{"compound": "Hf2Te3Se", "space_group": "P3m1", "method": "PBE+D3(BJ)", "remark": "doubtful: the cell and its end members may not have kept one structure", "alloy formation enthalpy from the P-3m1 parent compounds HfSe2 and HfTe2 [meV/atom]": 6.827}